formula  space group  method  colour CIELAB (L*)  colour CIELAB (a*)  colour CIELAB (b*)  colour CIELAB (C*)
WPt  Pmma  DFT-r2SCAN  77  3  1  3
LaSc2Cu6  P6/mmm, hexagonal  DFT-r2SCAN  78  16  9  18
YMg4Pt2  P42/mnm, tetragonal  DFT-r2SCAN  84  -6  4  7
CaZn2Si2  I4/mmm, tetragonal  DFT-r2SCAN  77  1  -1  1
Sc6RhAs2  P-62m, hexagonal  DFT-r2SCAN  68  9  4  9
Ag2Zn  P-3m1  DFT-r2SCAN  92  2  8  8
Y3RuAl3Sn2  P-62m, hexagonal  DFT-r2SCAN  73  2  -5  6
Hf2TiPdN  P4/mmm, tetragonal  DFT-r2SCAN  75  0.00  -1  1